an AuCuF<sub>6</sub>(010) slab [No. 14] (5.5 Å thick film) was studied in HSE06 (remark: doubtful: it includes the strain energy of another functional's geometry), where its E<sub>surf</sub> equals 0.00 J/m².
Within GGA-PBEsol, the (001) facet of NiSiO<sub>3</sub> (nickel metasilicate) [No. 15] (7.3 Å thick film) (remark: doubtful: the cells may differ in a second way, such as a distortion that only some of them made, so their differences needn't come from the stated change) is found to have an E<sub>surf</sub> of 1.18 J/m².
a Cs<sub>2</sub>Tl<sub>3</sub>Cl<sub>5</sub>(100) slab [No. 12] (20.0 Å thick film) was studied in GGA-PBEsol, where its E<sub>surf</sub> equals 0.21 J/m².
a Rb<sub>2</sub>Pd<sub>3</sub>S<sub>4</sub>(010) slab [No. 70] (8.0 Å thick film) was studied in GGA-PBEsol, where its E<sub>surf</sub> equals 0.88 J/m².